Ra$_2$LuBiO$_6$ in No. 225 | r2SCAN meta-GGA | ΔH$_f$: -2.62 eV/atom
Ti3TaC2As2 in P3m1 | DFT (PBEsol) | ΔH$_f$: -0.93 eV/atom